Simulation summary

Within hybrid DFT (HSE06), Al substituting for Ti (site 2 of 2) in HfZrTi2O8 (Imm2) (25% Al) is found to have a theoretical maximum bandgap in the neighbourhood of the Fermi energy of 3.088 eV, a theoretical gap between the highest occupied and lowest unoccupied levels of 0.000 eV and a max. atomic spin moment ms of 0.227 μB. A neutral Pd vacancy in PdKCsBr4 (Pmmm, #47) (supercell of 28 atoms) was studied in B3LYP (remark: doubtful), where its theoretical maximum bandgap in the neighbourhood of the Fermi energy equals 2.170 eV.